Calculated properties

With r2SCAN + SOC, we obtain for cubic ZrCu3LiS4 (P-43m, cubic) a valence split off energy of 0.060 eV, a valence spin splitting of 0.00 meV and a conduction spin splitting of 0.00 meV.